Computed values

According to DD-RSH-CAM, a K interstitial (K_i) in ordered Hf0.5Zr0.5O2 in P-1 (alloy with an ordered atomic arrangement) (remark: this charge state isn't settled) has a shortest K–O bond length, q = -1 of 2.25 Å, a shortest K–O bond length, q = -2 of 2.26 Å and a shortest K–O bond length, q = -3 of 2.26 Å.